[DFT (PBEsol)] Ba2AsCl (R-3m): m_e* = 0.43 m_e
[HSE06 hybrid DFT] MgCu2SnSSe3 (Cm): m_e* = 0.15 m_e
[r2SCAN meta-GGA] CaAg2SiS4 (I222): m_e* = 0.29 m_e
[DFT (PBEsol)] Na3BiS4 (I-42m): m_e* = 0.55 m_e
[r2SCAN meta-GGA] Cs2CdTe2 (Ibam): m_e* = 0.26 m_e
[r2SCAN meta-GGA] KLi2VO4 (I-42m): m_e* = 4.32 m_e
[HISS] Hg2As3P (Pc): m_e* = 0.20 m_e
[DFT (PBEsol)] ZnGeTeO6 (P312): m_e* = 0.25 m_e
[r2SCAN meta-GGA] BaO3 (Aea2): m_e* = 1.25 m_e
[r2SCAN meta-GGA] Ga2Al3N5 (R3m): m_e* = 0.25 m_e
[DFT-LDA] NbIO4F2 (P1) (remark: doubtful): m_e* = 0.99 m_e
[HISS] CdIn4Sb4S (R3m): m_e* = 0.06 m_e